First-principles data

Task: estimate the rev-vdW-DF2 result for C–O bond scission in cyclo[CH(O)CHCHCHCH]* to give C5H5* and O* on Mo(111).
Answer: length of the breaking O-C bond in the transition state 1.74 Å, abs(ν_imag) at the TS, rigid slab 372 cm⁻¹, Bader charge on the adsorbate in the transition state (net) -1.64 e and zero-point energy correction to the forward activation energy -0.05 eV

Task: estimate the rev-vdW-DF2 result for CO2(ads) → CO(ads) + O(ads) on Ru(0001) at an O precoverage of 11.8 nm⁻² (1.02 nm² cell).
Answer: length of the breaking O-C bond in the transition state 1.84 Å, abs(ν_imag) at the TS, rigid slab 348 cm⁻¹, Bader charge on the adsorbate in the transition state (net) -0.73 e and zero-point energy correction to the forward activation energy -0.06 eV